crystal, space group, system, method, remark, result, observed
ordered Mg0.5Hg0.5Te, "P-4m2, No. 115", "(001) in-plane biaxial strain of +1%, no out-of-plane cell relaxation", B3LYP+SOC, without LO-TO splitting, top zone-centre optical mode 232 cm^-1, -
potassium barium tantalum oxide K2BaTa2O7, "I4/mmm, No. 139", with the lattice vectors of K2SrTa2O7, HSE06 hybrid DFT, -, theoretical E_gap 3.5 eV, -
ordered Na0.5Li0.5VS2, "P-3m1, No. 164", with the lattice vectors of NaLiTa2S4, r2SCAN meta-GGA, without LO-TO splitting, top zone-centre optical mode 420 cm^-1, -
rubidium gold fluoride RbAuF6, "R-3, No. 148", -, BEEF-vdW, -, second-order elastic constant C13 7.28 GPa; second-order elastic constant C33 37.59 GPa; second-order elastic constant C44 4.19 GPa; Poisson's ratio ν_H in the Hill approximation 0.307; polycrystalline longitudinal sound velocity 2.447 km/s; transverse sound velocity v_t of the polycrystalline aggregate 1.291 km/s, -
ordered MgTe0.25Se0.75, "P-43m, No. 215", -, r2SCAN meta-GGA, -, atomic volume 28 Å³ per atom, -
indium gallium oxide InGaO3, "R3c, No. 161", (0001)-plane biaxial strain: +1.5%, HSE06 hybrid DFT, -, theoretical E_gap 3.2 eV, "unstrained InGaO3 (β-Ga2O3 type, C2/m): band gap = 3.3 eV (approximate)"
NbWRuC, P-6m2, -, OFR2, -, atomic volume 13 Å³ per atom, -
LaRu2BGe2, "P4/mmm, No. 123", -, r2SCAN meta-GGA, -, heat of formation -0.6 eV atom⁻¹, -
Co2RhNi3Zn6, Immm, -, r2SCAN meta-GGA, -, DOS within ~0.4 eV of E_F 0.583 states/eV per atom, -
WMoSn, I4/mmm, at 3 GPa, r2SCAN meta-GGA, -, unit-cell edge length a 3.180 angstrom; c lattice constant 21.81 angstrom; volumetric mass density 12.01 g/cm^3; mean nearest-neighbor separation 2.718 angstrom; minimum first-shell coordination distance d_min of Sn 2.819 angstrom; d_max from Sn to its first coordination shell 3.224 angstrom, -
Na4Ba3SrAs4, P-43m, -, r2SCAN meta-GGA, -, m_e* 0.22 m₀, -
Hf2MoRu, P4/mmm, -, vdW-DF2, -, heat of formation -0.4 eV atom⁻¹, -
TiMo2Si2C5, R3m, -, r2SCAN meta-GGA, without LO-TO splitting, top zone-centre optical mode 788 cm^-1, -
platinum germanide Pt5Ge, "C2/m, No. 12", -, r2SCAN meta-GGA, -, volumetric mass density 18.89 g/cm^3; mean nearest-neighbor separation 2.566 angstrom; unit-cell edge length a 8.857 angstrom; b lattice parameter 4.089 angstrom; c lattice constant 5.589 angstrom; interaxial angle β in the conventional cell 114.5 °, -
AgIrS2, P-3m1, -, HISS, -, lowest zone-center optical phonon frequency (negative if imaginary) -26.21 cm^-1, -
zirconium tin carbide ZrSnC2, "P3m1, No. 156", -, DFT (PBEsol), -, heat of formation 0.3 eV atom⁻¹, -
aluminum telluride Al2Te3, "Cc, No. 9", under 2 GPa pressure, DFT (PBEsol), -, theoretical E_gap 1.1 eV, Al2Te3 (phase not stated) at ambient pressure: band gap = 2.4 eV
SnTeH2, R-3m, -, optB88-vdW, -, heat of formation 0.4 eV atom⁻¹, -
InB4N3P2, "Cm, No. 8", -, HSE06 hybrid DFT, -, heat of formation -0.3 eV atom⁻¹, -
Pd3PtNi4Ge2Si2, "I4mm, No. 107", -, DFT (PBEsol), -, heat of formation -0.6 eV atom⁻¹, -
ordered CaS0.75Se0.25, "P4/mmm, No. 123", under 1 GPa pressure, r2SCAN meta-GGA, -, static relative permittivity 11, -
SrPtAs, Fdd2, -, DFT (PBEsol), -, DOS within ~0.4 eV of E_F 0.407 states/eV per atom, -
ordered In0.75Al0.25P0.25As0.75, "P3m1, No. 156", -, optB86b-vdW, doubtful: it includes the strain energy of another functional's geometry, heat of formation -0.2 eV atom⁻¹, -
Ti2Sn3S7Se3, "P3m1, No. 156", +1.5% strain applied along the [11-20] axis, rVV10, -, atomic volume 23 Å³ per atom, -